Relaxed structures from a DFT study of interstitial H at the 1/2⟨111⟩ edge dislocation in Nb (Im-3m)

They can include metastable forms and reference structures, such as a clean host or a free molecule. Learned potentials proposed many of the starting structures, and made any amorphous part.

The defect in the dipole's cell (HNb414), relaxed in PBEsol with the first 233 atoms held:
415
Lattice="32.6508 0 0 0.5205 27.8185 -2.6723 0 0 8.0168" pbc="T T T"
Nb 3.41 17.716 -1.375
Nb 6.192 17.789 -1.361
Nb 11.879 22.409 -1.353
Nb 14.924 26.809 -1.356
Nb 11.954 26.943 -1.353
Nb 9.033 27.004 -1.351
Nb 14.547 17.658 -1.321
Nb 8.995 17.804 -1.336
Nb 11.789 17.762 -1.32
Nb 6.155 22.422 -1.344
Nb 9.017 22.437 -1.348
Nb 3.171 26.859 -1.346
Nb 6.121 26.969 -1.348
Nb 3.302 5.685 -0.053
Nb 6.39 5.885 -0.086
Nb 15.481 1.141 0.003
Nb 3.584 1.307 -0.032
Nb 12.477 1.31 0.004
Nb 6.557 1.438 -0.029
Nb 9.505 1.443 -0.002
Nb 21.5 5.403 -0.008
Nb 18.624 5.462 0.002
Nb 30.104 5.469 -0.021
Nb 0.351 5.561 -0.037
Nb 15.724 5.557 0.021
Nb 12.765 5.692 0.037
Nb 21.573 10.046 -0.038
Nb 24.371 10.016 -0.019
Nb 27.172 10.042 0.006
Nb 18.805 10.137 -0.041
Nb 29.946 10.129 0.016
Nb 16.091 10.279 -0.03
Nb 32.67 10.267 0.012
Nb 2.693 10.448 0
Nb 13.425 10.468 -0.014
Nb 5.356 10.669 -0.003
Nb 10.761 10.688 -0.009
Nb 8.059 10.792 -0.005
Nb 16.256 15.135 0.001
Nb 2.559 15.285 -0.034
Nb 13.566 15.306 0.016
Nb 5.293 15.411 -0.029
Nb 10.831 15.423 0.014
Nb 8.061 15.461 -0.008
Nb 5.227 20.105 -0.019
Nb 8.063 20.132 -0.009
Nb 10.899 20.116 -0.001
Nb 13.72 20.061 -0.001
Nb 13.863 24.626 -0.031
Nb 5.172 24.683 -0.001
Nb 8.065 24.728 -0.011
Nb 10.952 24.707 -0.021
Nb 9.659 5.895 0.06
Nb 4.67 8.166 1.25
Nb 7.227 8.385 1.241
Nb 17.57 3.249 1.349
Nb 32.135 3.3 1.299
Nb 2.482 3.455 1.286
Nb 5.515 3.633 1.29
Nb 8.533 3.694 1.328
Nb 20.587 7.726 1.312
Nb 23.418 7.691 1.316
Nb 26.255 7.699 1.328
Nb 29.085 7.746 1.334
Nb 17.778 7.8 1.318
Nb 31.895 7.833 1.331
Nb 15.009 7.916 1.344
Nb 2.006 7.959 1.305
Nb 17.977 12.588 1.302
Nb 31.684 12.628 1.341
Nb 1.711 12.812 1.332
Nb 15.299 12.77 1.318
Nb 4.395 12.996 1.317
Nb 12.624 12.958 1.338
Nb 7.131 13.103 1.322
Nb 9.905 13.091 1.343
Nb 4.333 17.747 1.3
Nb 7.125 17.8 1.319
Nb 9.928 17.796 1.343
Nb 4.239 22.39 1.33
Nb 7.11 22.431 1.327
Nb 9.97 22.432 1.323
Nb 12.837 22.391 1.317
Nb 4.16 26.903 1.324
Nb 12.938 26.906 1.319
Nb 7.095 26.991 1.324
Nb 10.002 26.994 1.32
Nb 14.587 3.4 1.363
Nb 11.556 3.588 1.361
Nb 12.324 8.103 1.392
Nb 9.76 8.363 1.449
Nb 12.713 17.734 1.354
Nb 1.583 1.199 2.643
Nb 4.579 1.356 2.639
Nb 7.54 1.46 2.65
Nb 31.067 5.497 2.647
Nb 1.327 5.598 2.631
Nb 4.307 5.744 2.611
Nb 7.445 5.911 2.619
Nb 22.504 10.029 2.639
Nb 19.723 10.1 2.63
Nb 16.988 10.227 2.637
Nb 3.465 15.334 2.638
Nb 6.213 15.436 2.649
Nb 11.918 24.685 2.648
Nb 13.477 1.254 2.675
Nb 10.491 1.409 2.674
Nb 19.585 5.438 2.669
Nb 28.182 5.424 2.655
Nb 16.697 5.521 2.687
Nb 13.761 5.641 2.702
Nb 10.708 5.841 2.738
Nb 25.306 10.019 2.662
Nb 28.101 10.064 2.683
Nb 30.86 10.171 2.688
Nb 0.913 10.322 2.68
Nb 14.311 10.4 2.653
Nb 3.578 10.52 2.668
Nb 11.655 10.622 2.663
Nb 6.257 10.727 2.669
Nb 8.96 10.781 2.669
Nb 14.467 15.253 2.684
Nb 11.748 15.392 2.689
Nb 8.987 15.458 2.673
Nb 6.172 20.118 2.656
Nb 9.008 20.131 2.667
Nb 11.842 20.102 2.672
Nb 6.139 24.705 2.668
Nb 9.026 24.729 2.659
Nb 5.519 8.267 3.889
Nb 0.478 3.348 3.967
Nb 15.587 3.345 4.031
Nb 3.492 3.516 3.958
Nb 12.568 3.525 4.036
Nb 6.523 3.672 3.973
Nb 9.539 3.677 4.014
Nb 21.529 7.71 3.985
Nb 24.364 7.689 3.992
Nb 27.2 7.711 4.003
Nb 18.711 7.77 3.987
Nb 30.025 7.771 4.008
Nb 0.172 7.871 3.996
Nb 15.926 7.873 4.006
Nb 2.905 8.016 3.965
Nb 13.208 8.029 4.043
Nb 8.07 8.384 3.988
Nb 18.876 12.534 3.97
Nb 16.19 12.708 3.986
Nb 32.579 12.689 4.011
Nb 2.602 12.876 4
Nb 13.518 12.897 4.004
Nb 5.299 13.046 3.986
Nb 8.057 13.111 4.001
Nb 10.819 13.059 4.019
Nb 13.632 17.699 4.026
Nb 5.261 17.772 3.977
Nb 8.06 17.805 4
Nb 10.86 17.782 4.021
Nb 5.198 22.408 4.001
Nb 8.063 22.436 3.999
Nb 10.923 22.423 3.994
Nb 13.797 22.369 3.985
Nb 5.144 26.94 3.997
Nb 13.928 26.86 3.991
Nb 8.065 27.003 3.995
Nb 10.976 26.972 3.992
Nb 10.613 8.295 4.126
Nb 14.479 1.197 5.348
Nb 2.585 1.254 5.315
Nb 5.571 1.402 5.312
Nb 11.483 1.362 5.349
Nb 8.523 1.462 5.334
Nb 20.543 5.418 5.339
Nb 29.142 5.445 5.326
Nb 32.032 5.528 5.313
Nb 2.31 5.639 5.299
Nb 5.342 5.82 5.266
Nb 23.437 10.02 5.318
Nb 26.24 10.027 5.343
Nb 20.645 10.069 5.304
Nb 17.893 10.18 5.306
Nb 15.199 10.337 5.321
Nb 1.804 10.383 5.349
Nb 12.541 10.544 5.335
Nb 4.464 10.599 5.34
Nb 9.86 10.743 5.339
Nb 7.158 10.771 5.339
Nb 1.658 15.23 5.313
Nb 4.376 15.377 5.312
Nb 7.136 15.454 5.328
Nb 4.285 20.088 5.324
Nb 7.117 20.128 5.332
Nb 9.954 20.126 5.343
Nb 12.782 20.083 5.344
Nb 4.203 24.656 5.346
Nb 7.102 24.72 5.337
Nb 9.988 24.722 5.328
Nb 12.888 24.658 5.317
Nb 17.661 5.49 5.352
Nb 14.746 5.596 5.37
Nb 11.752 5.76 5.393
Nb 8.58 5.912 5.356
Nb 29.026 10.093 5.359
Nb 31.768 10.217 5.36
Nb 15.363 15.196 5.351
Nb 9.91 15.445 5.353
Nb 12.66 15.353 5.362
Nb 1.477 3.4 6.634
Nb 4.504 3.579 6.631
Nb 3.794 8.084 6.621
Nb 6.368 8.347 6.551
Nb 19.78 12.485 6.64
Nb 16.581 3.294 6.699
Nb 13.58 3.459 6.709
Nb 10.547 3.64 6.699
Nb 7.53 3.692 6.659
Nb 19.647 7.746 6.658
Nb 22.473 7.699 6.658
Nb 25.31 7.691 6.669
Nb 28.143 7.726 6.677
Nb 16.848 7.834 6.669
Nb 30.961 7.8 6.679
Nb 1.093 7.912 6.66
Nb 14.101 7.968 6.701
Nb 8.903 8.386 6.742
Nb 17.082 12.647 6.652
Nb 0.82 12.751 6.68
Nb 14.409 12.833 6.669
Nb 3.497 12.938 6.667
Nb 11.725 13.014 6.689
Nb 6.211 13.083 6.66
Nb 8.982 13.107 6.681
Nb 11.458 8.194 6.768
Nb 25.287 17.024 -1.357
Nb 27.986 17.191 -1.361
Nb 30.645 17.415 -1.366
Nb 0.675 17.586 -1.376
Nb 23.657 21.889 -1.359
Nb 20.61 22.09 -1.39
Nb 17.663 22.24 -1.379
Nb 14.759 22.342 -1.364
Nb 23.886 26.379 -1.354
Nb 20.925 26.481 -1.363
Nb 17.925 26.648 -1.362
Nb 22.582 17.094 -1.349
Nb 19.907 17.308 -1.347
Nb 17.248 17.505 -1.332
Nb 27.106 21.965 -1.263
Nb 30.117 22.165 -1.311
Nb 33.04 22.282 -1.329
Nb 3.279 22.369 -1.341
Nb 26.835 26.402 -1.331
Nb 29.823 26.55 -1.328
Nb 32.829 26.712 -1.335
Nb 21.852 19.563 -0.119
Nb 24.355 0.825 -0.01
Nb 21.438 0.863 -0.007
Nb 27.273 0.871 -0.011
Nb 18.48 0.981 -0.004
Nb 30.234 0.994 -0.015
Nb 0.582 1.146 -0.026
Nb 24.361 5.386 -0.013
Nb 27.225 5.408 -0.016
Nb 24.376 14.704 -0.02
Nb 21.62 14.776 -0.034
Nb 27.142 14.756 -0.002
Nb 18.927 14.948 -0.015
Nb 29.845 14.922 -0.014
Nb 32.518 15.11 -0.026
Nb 24.404 19.421 -0.039
Nb 19.235 19.815 -0.043
Nb 29.544 19.786 0.017
Nb 32.268 19.935 -0.012
Nb 2.406 20.041 -0.024
Nb 16.508 19.96 -0.014
Nb 25.881 24.148 0.015
Nb 22.854 24.15 -0.028
Nb 19.824 24.326 -0.048
Nb 28.915 24.281 0.028
Nb 16.819 24.498 -0.043
Nb 31.935 24.459 0.02
Nb 2.251 24.591 0.006
Nb 26.948 19.517 0.093
Nb 20.5 3.147 1.339
Nb 23.396 3.096 1.327
Nb 26.282 3.112 1.319
Nb 29.188 3.184 1.31
Nb 20.689 12.442 1.294
Nb 23.447 12.364 1.308
Nb 26.223 12.374 1.333
Nb 28.976 12.469 1.346
Nb 23.483 17.044 1.321
Nb 26.188 17.067 1.309
Nb 20.792 17.229 1.324
Nb 28.873 17.272 1.313
Nb 18.137 17.444 1.337
Nb 31.534 17.478 1.303
Nb 1.58 17.634 1.296
Nb 15.454 17.611 1.349
Nb 24.909 21.902 1.328
Nb 21.651 22.009 1.268
Nb 18.636 22.197 1.292
Nb 1.356 22.314 1.34
Nb 15.719 22.311 1.303
Nb 21.917 26.43 1.31
Nb 24.873 26.355 1.331
Nb 27.83 26.446 1.346
Nb 18.925 26.591 1.31
Nb 30.825 26.605 1.342
Nb 1.178 26.764 1.333
Nb 15.921 26.758 1.313
Nb 28.108 22.048 1.382
Nb 31.097 22.21 1.355
Nb 22.704 19.479 2.532
Nb 22.53 14.736 2.639
Nb 0.761 15.171 2.643
Nb 20.128 19.748 2.614
Nb 3.345 20.066 2.65
Nb 20.837 24.259 2.626
Nb 17.811 24.446 2.625
Nb 14.84 24.589 2.638
Nb 22.416 0.835 2.665
Nb 25.324 0.823 2.662
Nb 19.474 0.932 2.667
Nb 28.252 0.904 2.659
Nb 31.23 1.042 2.653
Nb 16.483 1.087 2.673
Nb 22.454 5.392 2.662
Nb 25.314 5.388 2.658
Nb 25.302 14.708 2.659
Nb 28.048 14.804 2.669
Nb 19.82 14.886 2.65
Nb 30.736 14.986 2.652
Nb 17.147 15.073 2.668
Nb 25.242 19.414 2.707
Nb 27.795 19.616 2.733
Nb 30.441 19.843 2.679
Nb 17.426 19.919 2.65
Nb 0.541 19.974 2.654
Nb 14.652 20.032 2.67
Nb 23.867 24.13 2.654
Nb 26.888 24.168 2.685
Nb 29.926 24.348 2.698
Nb 32.929 24.508 2.688
Nb 3.229 24.627 2.676
Nb 22.697 21.94 3.914
Nb 21.468 3.122 4.008
Nb 24.357 3.093 3.997
Nb 27.247 3.129 3.986
Nb 18.552 3.209 4.017
Nb 30.165 3.218 3.979
Nb 21.605 12.407 3.969
Nb 24.373 12.357 3.989
Nb 27.145 12.397 4.012
Nb 29.884 12.517 4.018
Nb 24.384 17.019 3.99
Nb 27.092 17.122 3.982
Nb 21.681 17.156 3.997
Nb 29.758 17.347 3.984
Nb 19.026 17.381 4.004
Nb 32.427 17.535 3.972
Nb 16.355 17.561 4.018
Nb 2.493 17.678 3.968
Nb 26.028 21.902 4.003
Nb 29.114 22.117 4.032
Nb 19.629 22.152 3.951
Nb 32.069 22.248 4.02
Nb 2.317 22.343 4.007
Nb 16.688 22.278 3.969
Nb 22.908 26.395 3.986
Nb 25.857 26.387 4.009
Nb 19.929 26.535 3.982
Nb 28.828 26.499 4.019
Nb 16.923 26.702 3.984
Nb 31.826 26.658 4.013
Nb 2.176 26.813 4.001
Nb 23.561 19.418 5.234
Nb 23.385 0.822 5.336
Nb 26.296 0.844 5.334
Nb 20.458 0.894 5.339
Nb 29.24 0.947 5.331
Nb 17.483 1.032 5.343
Nb 32.23 1.095 5.322
Nb 23.407 5.387 5.333
Nb 26.268 5.396 5.329
Nb 23.45 14.713 5.317
Nb 26.227 14.722 5.339
Nb 20.717 14.827 5.316
Nb 28.95 14.859 5.336
Nb 18.037 15.012 5.335
Nb 31.627 15.048 5.321
Nb 21.012 19.675 5.262
Nb 18.341 19.873 5.311
Nb 31.346 19.892 5.341
Nb 1.471 20.009 5.322
Nb 15.583 20 5.337
Nb 21.851 24.202 5.296
Nb 24.864 24.156 5.329
Nb 18.819 24.391 5.291
Nb 15.826 24.545 5.306
Nb 26.097 19.43 5.434
Nb 28.656 19.708 5.379
Nb 27.906 24.228 5.368
Nb 30.93 24.406 5.369
Nb 1.266 24.552 5.354
H 25.396 22.319 5.81
Nb 31.147 3.257 6.648
Nb 22.524 12.382 6.646
Nb 22.432 3.107 6.675
Nb 25.319 3.1 6.666
Nb 19.528 3.175 6.686
Nb 28.216 3.156 6.656
Nb 25.298 12.36 6.67
Nb 28.063 12.429 6.688
Nb 30.787 12.57 6.689

The defect in the dipole's cell (HNb414), relaxed in PBEsol with the first 232 atoms held:
415
Lattice="32.6508 0 0 0.5205 27.8185 -2.6723 0 0 8.0168" pbc="T T T"
Nb 3.41 17.716 -1.375
Nb 6.192 17.789 -1.361
Nb 11.879 22.409 -1.353
Nb 11.954 26.943 -1.353
Nb 9.033 27.004 -1.351
Nb 8.995 17.804 -1.336
Nb 11.789 17.762 -1.32
Nb 3.279 22.367 -1.34
Nb 6.155 22.422 -1.344
Nb 9.017 22.437 -1.348
Nb 3.171 26.859 -1.346
Nb 6.121 26.969 -1.348
Nb 3.302 5.685 -0.053
Nb 6.39 5.885 -0.086
Nb 0.581 1.146 -0.026
Nb 3.584 1.307 -0.032
Nb 12.477 1.31 0.004
Nb 6.557 1.438 -0.029
Nb 9.505 1.443 -0.002
Nb 21.5 5.403 -0.008
Nb 24.36 5.384 -0.013
Nb 27.224 5.407 -0.016
Nb 18.624 5.462 0.002
Nb 30.104 5.469 -0.021
Nb 0.351 5.561 -0.037
Nb 15.724 5.557 0.021
Nb 12.765 5.692 0.037
Nb 21.573 10.046 -0.038
Nb 27.172 10.042 0.006
Nb 18.805 10.137 -0.041
Nb 29.946 10.129 0.016
Nb 16.091 10.279 -0.03
Nb 32.67 10.267 0.012
Nb 2.693 10.448 0
Nb 13.425 10.468 -0.014
Nb 5.356 10.669 -0.003
Nb 10.761 10.688 -0.009
Nb 8.059 10.792 -0.005
Nb 2.559 15.285 -0.034
Nb 13.566 15.306 0.016
Nb 5.293 15.411 -0.029
Nb 10.831 15.423 0.014
Nb 8.061 15.461 -0.008
Nb 5.227 20.105 -0.019
Nb 8.063 20.132 -0.009
Nb 10.899 20.116 -0.001
Nb 5.172 24.683 -0.001
Nb 8.065 24.728 -0.011
Nb 10.952 24.707 -0.021
Nb 9.659 5.895 0.06
Nb 4.67 8.166 1.25
Nb 7.227 8.385 1.241
Nb 17.57 3.249 1.349
Nb 32.135 3.3 1.299
Nb 2.482 3.455 1.286
Nb 5.515 3.633 1.29
Nb 8.533 3.694 1.328
Nb 20.587 7.726 1.312
Nb 23.418 7.691 1.316
Nb 26.255 7.699 1.328
Nb 29.085 7.746 1.334
Nb 17.778 7.8 1.318
Nb 31.895 7.833 1.331
Nb 15.009 7.916 1.344
Nb 2.006 7.959 1.305
Nb 31.684 12.628 1.341
Nb 1.711 12.812 1.332
Nb 15.299 12.77 1.318
Nb 4.395 12.996 1.317
Nb 12.624 12.958 1.338
Nb 7.131 13.103 1.322
Nb 9.905 13.091 1.343
Nb 4.333 17.747 1.3
Nb 7.125 17.8 1.319
Nb 9.928 17.796 1.343
Nb 4.239 22.39 1.33
Nb 7.11 22.431 1.327
Nb 9.97 22.432 1.323
Nb 12.837 22.391 1.317
Nb 4.16 26.903 1.324
Nb 12.938 26.906 1.319
Nb 7.095 26.991 1.324
Nb 10.002 26.994 1.32
Nb 14.587 3.4 1.363
Nb 11.556 3.588 1.361
Nb 12.324 8.103 1.392
Nb 9.76 8.363 1.449
Nb 12.713 17.734 1.354
Nb 1.583 1.199 2.643
Nb 4.579 1.356 2.639
Nb 7.54 1.46 2.65
Nb 31.067 5.497 2.647
Nb 1.327 5.598 2.631
Nb 4.307 5.744 2.611
Nb 7.445 5.911 2.619
Nb 22.504 10.029 2.639
Nb 19.723 10.1 2.63
Nb 16.988 10.227 2.637
Nb 3.465 15.334 2.638
Nb 6.213 15.436 2.649
Nb 3.344 20.066 2.65
Nb 11.918 24.685 2.648
Nb 13.477 1.254 2.675
Nb 10.491 1.409 2.674
Nb 19.585 5.438 2.669
Nb 22.454 5.392 2.662
Nb 25.314 5.388 2.658
Nb 28.182 5.424 2.655
Nb 16.697 5.521 2.687
Nb 13.761 5.641 2.702
Nb 10.708 5.841 2.738
Nb 28.101 10.064 2.683
Nb 30.86 10.171 2.688
Nb 0.913 10.322 2.68
Nb 14.311 10.4 2.653
Nb 3.578 10.52 2.668
Nb 11.655 10.622 2.663
Nb 6.257 10.727 2.669
Nb 8.96 10.781 2.669
Nb 14.467 15.253 2.684
Nb 11.748 15.392 2.689
Nb 8.987 15.458 2.673
Nb 6.172 20.118 2.656
Nb 9.008 20.131 2.667
Nb 11.842 20.102 2.672
Nb 3.228 24.626 2.676
Nb 6.139 24.705 2.668
Nb 9.026 24.729 2.659
Nb 5.519 8.267 3.889
Nb 30.165 3.218 3.98
Nb 0.478 3.348 3.967
Nb 15.587 3.345 4.031
Nb 3.492 3.516 3.958
Nb 12.568 3.525 4.036
Nb 6.523 3.672 3.973
Nb 9.539 3.677 4.014
Nb 21.529 7.71 3.985
Nb 24.364 7.689 3.992
Nb 27.2 7.711 4.003
Nb 18.711 7.77 3.987
Nb 30.025 7.771 4.008
Nb 0.172 7.871 3.996
Nb 15.926 7.873 4.006
Nb 2.905 8.016 3.965
Nb 13.208 8.029 4.043
Nb 8.07 8.384 3.988
Nb 16.19 12.708 3.986
Nb 32.579 12.689 4.011
Nb 2.602 12.876 4
Nb 13.518 12.897 4.004
Nb 5.299 13.046 3.986
Nb 8.057 13.111 4.001
Nb 10.819 13.059 4.019
Nb 2.492 17.678 3.969
Nb 5.261 17.772 3.977
Nb 8.06 17.805 4
Nb 10.86 17.782 4.021
Nb 5.198 22.408 4.001
Nb 8.063 22.436 3.999
Nb 10.923 22.423 3.994
Nb 2.176 26.812 4.002
Nb 5.144 26.94 3.997
Nb 13.928 26.86 3.991
Nb 8.065 27.003 3.995
Nb 10.976 26.972 3.992
Nb 10.613 8.295 4.126
Nb 32.231 1.093 5.322
Nb 14.479 1.197 5.348
Nb 2.585 1.254 5.315
Nb 5.571 1.402 5.312
Nb 11.483 1.362 5.349
Nb 8.523 1.462 5.334
Nb 20.543 5.418 5.339
Nb 23.407 5.386 5.333
Nb 26.268 5.395 5.329
Nb 29.142 5.445 5.326
Nb 32.032 5.528 5.313
Nb 2.31 5.639 5.299
Nb 5.342 5.82 5.266
Nb 26.24 10.027 5.343
Nb 20.645 10.069 5.304
Nb 17.893 10.18 5.306
Nb 15.199 10.337 5.321
Nb 1.804 10.383 5.349
Nb 12.541 10.544 5.335
Nb 4.464 10.599 5.34
Nb 9.86 10.743 5.339
Nb 7.158 10.771 5.339
Nb 1.658 15.23 5.313
Nb 4.376 15.377 5.312
Nb 7.136 15.454 5.328
Nb 4.285 20.088 5.324
Nb 7.117 20.128 5.332
Nb 9.954 20.126 5.343
Nb 12.782 20.083 5.344
Nb 4.203 24.656 5.346
Nb 7.102 24.72 5.337
Nb 9.988 24.722 5.328
Nb 12.888 24.658 5.317
Nb 17.661 5.49 5.352
Nb 14.746 5.596 5.37
Nb 11.752 5.76 5.393
Nb 8.58 5.912 5.356
Nb 29.026 10.093 5.359
Nb 31.768 10.217 5.36
Nb 9.91 15.445 5.353
Nb 12.66 15.353 5.362
Nb 31.147 3.257 6.648
Nb 1.477 3.4 6.634
Nb 4.504 3.579 6.631
Nb 3.794 8.084 6.621
Nb 6.368 8.347 6.551
Nb 16.581 3.294 6.699
Nb 13.58 3.459 6.709
Nb 10.547 3.64 6.699
Nb 7.53 3.692 6.659
Nb 19.647 7.746 6.658
Nb 22.473 7.699 6.658
Nb 25.31 7.691 6.669
Nb 28.143 7.726 6.677
Nb 16.848 7.834 6.669
Nb 30.961 7.8 6.679
Nb 1.093 7.912 6.66
Nb 14.101 7.968 6.701
Nb 8.903 8.386 6.742
Nb 0.82 12.751 6.68
Nb 14.409 12.833 6.669
Nb 3.497 12.938 6.667
Nb 11.725 13.014 6.689
Nb 6.211 13.083 6.66
Nb 8.982 13.107 6.681
Nb 11.458 8.194 6.768
Nb 25.284 17.031 -1.359
Nb 22.579 17.084 -1.352
Nb 27.985 17.195 -1.36
Nb 30.644 17.416 -1.366
Nb 0.673 17.587 -1.376
Nb 20.641 22.085 -1.398
Nb 17.665 22.239 -1.381
Nb 14.758 22.342 -1.365
Nb 20.925 26.478 -1.364
Nb 17.924 26.646 -1.361
Nb 14.922 26.81 -1.356
Nb 19.903 17.302 -1.349
Nb 17.246 17.504 -1.334
Nb 14.546 17.657 -1.321
Nb 23.793 21.932 -1.316
Nb 27.061 21.978 -1.275
Nb 30.106 22.167 -1.311
Nb 33.039 22.281 -1.327
Nb 23.894 26.369 -1.349
Nb 26.841 26.409 -1.322
Nb 29.824 26.551 -1.326
Nb 32.828 26.71 -1.334
Nb 21.843 19.554 -0.133
Nb 19.234 19.813 -0.051
Nb 19.828 24.324 -0.051
Nb 24.355 0.821 -0.006
Nb 21.439 0.86 -0.005
Nb 27.272 0.872 -0.009
Nb 18.482 0.979 -0.004
Nb 30.234 0.993 -0.014
Nb 15.481 1.141 0.003
Nb 24.371 10.015 -0.019
Nb 24.377 14.706 -0.022
Nb 21.621 14.774 -0.035
Nb 27.141 14.76 -0.003
Nb 18.925 14.946 -0.017
Nb 29.844 14.923 -0.016
Nb 16.255 15.135 0.001
Nb 32.519 15.11 -0.026
Nb 24.39 19.429 -0.039
Nb 29.54 19.783 0.022
Nb 32.264 19.936 -0.01
Nb 2.406 20.04 -0.023
Nb 16.506 19.962 -0.017
Nb 13.718 20.06 -0.002
Nb 25.882 24.14 0.018
Nb 22.859 24.172 -0.014
Nb 28.915 24.285 0.029
Nb 16.817 24.497 -0.044
Nb 31.933 24.457 0.021
Nb 2.25 24.591 0.007
Nb 13.861 24.627 -0.031
Nb 26.937 19.527 0.098
Nb 21.671 22.01 1.236
Nb 20.5 3.145 1.34
Nb 23.395 3.095 1.328
Nb 26.282 3.112 1.319
Nb 29.188 3.184 1.31
Nb 20.69 12.441 1.293
Nb 23.448 12.364 1.307
Nb 26.223 12.376 1.333
Nb 28.976 12.47 1.345
Nb 17.976 12.588 1.302
Nb 23.48 17.047 1.315
Nb 26.189 17.07 1.307
Nb 20.789 17.227 1.322
Nb 28.873 17.275 1.312
Nb 18.135 17.444 1.333
Nb 31.533 17.479 1.303
Nb 1.58 17.635 1.296
Nb 15.453 17.612 1.348
Nb 18.643 22.198 1.281
Nb 1.354 22.314 1.34
Nb 15.72 22.312 1.301
Nb 21.919 26.43 1.313
Nb 24.877 26.361 1.339
Nb 18.926 26.591 1.311
Nb 30.825 26.605 1.344
Nb 1.178 26.763 1.334
Nb 15.922 26.757 1.314
Nb 24.931 21.908 1.372
Nb 28.103 22.054 1.378
Nb 31.092 22.209 1.355
Nb 27.833 26.452 1.35
Nb 22.699 19.477 2.528
Nb 22.53 14.735 2.637
Nb 19.819 14.884 2.648
Nb 0.761 15.171 2.643
Nb 20.128 19.751 2.603
Nb 17.428 19.921 2.645
Nb 20.838 24.258 2.622
Nb 17.813 24.446 2.623
Nb 14.841 24.588 2.638
Nb 22.415 0.836 2.667
Nb 25.324 0.828 2.665
Nb 19.473 0.933 2.667
Nb 28.253 0.905 2.663
Nb 31.231 1.042 2.654
Nb 16.483 1.087 2.673
Nb 25.305 10.018 2.662
Nb 25.303 14.71 2.658
Nb 28.049 14.806 2.667
Nb 30.736 14.986 2.652
Nb 17.146 15.074 2.667
Nb 25.236 19.404 2.702
Nb 27.785 19.625 2.739
Nb 30.436 19.844 2.681
Nb 0.538 19.975 2.655
Nb 14.653 20.033 2.67
Nb 23.867 24.14 2.664
Nb 26.897 24.176 2.697
Nb 29.928 24.348 2.701
Nb 32.927 24.506 2.688
Nb 22.664 21.955 3.908
Nb 19.63 22.15 3.946
Nb 21.468 3.121 4.008
Nb 24.357 3.094 3.998
Nb 27.247 3.131 3.988
Nb 18.552 3.209 4.018
Nb 21.604 12.406 3.968
Nb 24.373 12.357 3.988
Nb 27.145 12.398 4.011
Nb 18.875 12.534 3.969
Nb 29.884 12.518 4.018
Nb 24.382 17.016 3.984
Nb 27.094 17.123 3.981
Nb 21.682 17.151 3.994
Nb 29.757 17.347 3.982
Nb 19.021 17.377 4
Nb 32.425 17.535 3.972
Nb 16.353 17.561 4.015
Nb 13.631 17.699 4.025
Nb 29.118 22.119 4.037
Nb 32.068 22.247 4.023
Nb 2.317 22.342 4.007
Nb 16.692 22.278 3.968
Nb 13.796 22.368 3.985
Nb 22.908 26.389 3.99
Nb 25.855 26.379 4.023
Nb 19.927 26.534 3.983
Nb 28.825 26.498 4.021
Nb 16.922 26.702 3.984
Nb 31.826 26.658 4.014
Nb 26.038 21.921 4.052
H 24.259 21.302 4.904
Nb 23.558 19.416 5.229
Nb 21 19.655 5.248
Nb 23.387 0.821 5.338
Nb 26.296 0.845 5.336
Nb 20.459 0.892 5.34
Nb 29.24 0.947 5.334
Nb 17.483 1.032 5.343
Nb 23.436 10.018 5.317
Nb 23.451 14.711 5.315
Nb 26.228 14.723 5.338
Nb 20.715 14.823 5.314
Nb 28.95 14.86 5.335
Nb 18.035 15.009 5.334
Nb 31.627 15.048 5.321
Nb 18.341 19.87 5.305
Nb 31.346 19.892 5.344
Nb 1.47 20.01 5.323
Nb 15.584 20 5.336
Nb 21.855 24.201 5.304
Nb 18.821 24.386 5.294
Nb 15.828 24.545 5.307
Nb 15.362 15.196 5.35
Nb 26.106 19.433 5.443
Nb 28.656 19.71 5.385
Nb 24.877 24.143 5.353
Nb 27.902 24.224 5.375
Nb 30.932 24.405 5.372
Nb 1.266 24.55 5.355
Nb 22.525 12.38 6.645
Nb 19.779 12.483 6.639
Nb 22.432 3.104 6.676
Nb 25.318 3.099 6.667
Nb 19.529 3.174 6.687
Nb 28.216 3.156 6.658
Nb 25.299 12.361 6.669
Nb 28.063 12.43 6.688
Nb 17.081 12.646 6.652
Nb 30.786 12.57 6.689
